- ThCo₂AsN (Cmcm): r²SCAN largest atomic moment 1.36 μB, magnetisation 0.00 T, size of the spin polarisation at Fermi level 0.00 %, lead of parallel spins over the best other order -72.2 meV per magnetic atom
- Fe₆Co₃Pd (P4/mmm): r²SCAN (remark: the magnetic order is undecided) largest atomic moment 3.17 μB, magnetisation 0.00 T, size of the spin polarisation at Fermi level 0.00 %, lead of parallel spins over the best other order -1 meV per magnetic atom
- FeCo₃Al₂ (P4/mmm): r²SCAN largest atomic moment 3.03 μB, magnetisation 0.89 T, size of the spin polarisation at Fermi level 40 %, lead of parallel spins over the best other order 21 meV per magnetic atom
- Sc₄Nb₄F₂₇ (P1̄): r²SCAN (remark: the magnetic order is undecided) largest atomic moment 0.76 μB, magnetisation 0.07 T, lead of parallel spins over the best other order -2 meV per magnetic atom
- Co₄Sc₃Cr₂V₃O₁₆ (P2): r²SCAN largest atomic moment 2.40 μB, magnetisation 0.00 T, lead of parallel spins over the best other order -84 meV per magnetic atom
- MgSc₈In₂₂TcS₄₈ (R3): r²SCAN (remark: the magnetic order is undecided) largest atomic moment 1.99 μB, magnetisation 0.02 T, lead of parallel spins over the best other order 0.0 meV per magnetic atom
- Sr₄NiWO₈ (Cmmm): r²SCAN largest atomic moment 1.63 μB, magnetisation 0.00 T, lead of parallel spins over the best other order -18.1 meV per magnetic atom
- CoGeO₄ (P4̄2₁m): r²SCAN (remark: the magnetic order is undecided) largest atomic moment 0.64 μB, magnetisation 0.22 T, size of the spin polarisation at Fermi level 100 %, lead of parallel spins over the best other order 2.4 meV per magnetic atom
- CuVO₂ (C2/m): r²SCAN+U largest atomic moment 1.53 μB, magnetisation 0.00 T, lead of parallel spins over the best other order -26 meV per magnetic atom
- MnFeCo₂ (P4/mmm): r²SCAN largest atomic moment 3.25 μB, magnetisation 2.33 T, size of the spin polarisation at Fermi level 20 %, lead of parallel spins over the best other order 254 meV per magnetic atom
- Co8Ge7B (Pm): r²SCAN largest atomic moment 0.93 μB, magnetisation 0.00 T, size of the spin polarisation at Fermi level 0.00 %, lead of parallel spins over the best other order -13 meV per magnetic atom
- C15b Laves phase CaMgNi₄: r²SCAN largest atomic moment 0.39 μB, magnetisation 0.19 T, size of the spin polarisation at Fermi level 46 %, lead of parallel spins over the best other order 9 meV per magnetic atom
- Ti₃Au₂N₂ (P3̄m1): r²SCAN largest atomic moment 0.35 μB, magnetisation 0.15 T, size of the spin polarisation at Fermi level 12 %, lead of parallel spins over the best other order 7 meV per magnetic atom
- Co8Ge (C2/m): r²SCAN largest atomic moment 1.96 μB, magnetisation 1.63 T, size of the spin polarisation at Fermi level 57 %, lead of parallel spins over the best other order 15 meV per magnetic atom
- Mg3GaV4P16O48 (P2): r²SCAN+U (remark: the magnetic order is undecided) largest atomic moment 2.26 μB, magnetisation 0.01 T, lead of parallel spins over the best other order -3.7 meV per magnetic atom
- FeAl₅B₃As₈O₃₂(AsO₄) (C2): r²SCAN+U (remark: the magnetic order is undecided) largest atomic moment 3.86 μB, magnetisation 0.09 T, lead of parallel spins over the best other order 0.0 meV per magnetic atom
- WCrCo2B2 (Pmn21): r²SCAN largest atomic moment 1.89 μB, magnetisation 0.00 T, size of the spin polarisation at Fermi level 0.00 %, lead of parallel spins over the best other order -72 meV per magnetic atom
- GdCu₁₈In₈Ga₉O₃₆ (P3̄m1): r²SCAN (remark: the magnetic order is undecided) largest atomic moment 6.82 μB, magnetisation 0.09 T, lead of parallel spins over the best other order 0.0 meV per magnetic atom
- Co₂VGe (Fm3̄m): r²SCAN largest atomic moment 1.20 μB, magnetisation 0.75 T, size of the spin polarisation at Fermi level 100 %, lead of parallel spins over the best other order 94 meV per magnetic atom
- TlIn₃₀TcO₃₂ (P4mm): r²SCAN (remark: the magnetic order is undecided) largest atomic moment 2.09 μB, magnetisation 0.04 T, lead of parallel spins over the best other order 0.0 meV per magnetic atom
- Pb₇Cr₈PoO₃₂ (P1): r²SCAN (remark: the magnetic order is undecided) largest atomic moment 0.71 μB, magnetisation 0.03 T, lead of parallel spins over the best other order 0.0 meV per magnetic atom
- KCr₂₀S₃₂ (P2/m): r²SCAN (remark: the magnetic order is undecided) largest atomic moment 2.74 μB, magnetisation 0.51 T, size of the spin polarisation at Fermi level 100 %, lead of parallel spins over the best other order -1 meV per magnetic atom
- LiMn₂Si₂Te₆ (P3̄1c): r²SCAN largest atomic moment 4.38 μB, magnetisation 0.35 T, size of the spin polarisation at Fermi level 98 %, lead of parallel spins over the best other order 49 meV per magnetic atom
- CaNiVO₅ (P1̄): r²SCAN+U largest atomic moment 1.61 μB, magnetisation 0.00 T, size of the spin polarisation at Fermi level 0.00 %, lead of parallel spins over the best other order -5.7 meV per magnetic atom
- ZrTiSi (P4/nmm): r²SCAN (remark: the magnetic order is undecided) largest atomic moment 0.65 μB, magnetisation 0.00 T, size of the spin polarisation at Fermi level 0.00 %, lead of parallel spins over the best other order -2 meV per magnetic atom
- Sc2Se (P4/nmm): r²SCAN (remark: the magnetic order is undecided) largest atomic moment 0.44 μB, magnetisation 0.00 T, size of the spin polarisation at Fermi level 0.00 %, lead of parallel spins over the best other order -3 meV per magnetic atom
- Sr₁₂Fe₁₄O₃₃ (I4̄): r²SCAN+U largest atomic moment 3.69 μB, magnetisation 0.11 T, lead of parallel spins over the best other order -241 meV per magnetic atom
- MnO (P4₂/mnm): r²SCAN largest atomic moment 3.86 μB, magnetisation 0.00 T, lead of parallel spins over the best other order -202 meV per magnetic atom [expt.: MnO (Fm-3m): ordered moment 4.79 μB (for Mn)]
- CoHfO₃ (R3̄): r²SCAN+U largest atomic moment 2.62 μB, magnetisation 0.00 T, lead of parallel spins over the best other order -2 meV per magnetic atom
- Y2Co2BeSi (C2/m): r²SCAN largest atomic moment 1.47 μB, magnetisation 0.00 T, size of the spin polarisation at Fermi level 0.00 %, lead of parallel spins over the best other order -29 meV per magnetic atom
- FeTi₂O₆ (P4₂/mnm): r²SCAN+U largest atomic moment 3.39 μB, magnetisation 0.00 T, lead of parallel spins over the best other order -6.3 meV per magnetic atom
- Ni₂CuZn₄ (I4/mmm): r²SCAN largest atomic moment 0.15 μB, magnetisation 0.04 T, size of the spin polarisation at Fermi level 4 %